crystal	space group	method	energy of formation [eV per atom]
Pt5Ga2	Pnma	r²SCAN	-0.5